Within HSE, the H-La pair (H<sub>i</sub>–La<sub>Zr</sub>) in zircon (ZrSiO<sub>4</sub>) (charge +1, spin 1/2, about C1 symmetry, nucleus: La with 8 O at 2.29 to 2.58 Å, part of the defect, 2.58 Å from the atom with the most spin) (remark: this charge is never the stable one; the isotropic part lacks core polarization) is found to have a principal ¹³⁹La hyperfine value (smallest in size) of -27.2 MHz, a principal ¹³⁹La hyperfine value (middle in size) of -28.9 MHz and a principal ¹³⁹La hyperfine value (largest in size) of 33.4 MHz. Within HSE, the Zr-Si pair (Zr<sub>La</sub>–Si<sub>La</sub>) in hexagonal La<sub>2</sub>O<sub>3</sub> (charge +1, spin 1/2, about Cs symmetry, nucleus: La with 7 O at 2.40 to 2.66 Å, 4.01 Å from the atom with the most spin, mean of 2 alike) (remark: hardly checked against measurements for such a metal; this charge is never the stable one; the isotropic part lacks core polarization) is found to have a principal ¹³⁹La hyperfine value (smallest in size) of 19.1 MHz, a principal ¹³⁹La hyperfine value (middle in size) of 19.6 MHz and a principal ¹³⁹La hyperfine value (largest in size) of 22.0 MHz.